DFT results

intermetallic TiTaNbRh [P4mm], (110) surface plane, 6.7-Å-thick slab
functional: GGA-PBEsol
E_vac − EF: 4.38 eV

UGeO4 [I41/a], neutral V_Ge, 24 atoms per supercell
functional: r²SCAN
theoretical largest spacing between adjacent energy levels near the Fermi level: 1.506 eV
theoretical gap between the highest occupied and lowest unoccupied levels: 0.473 eV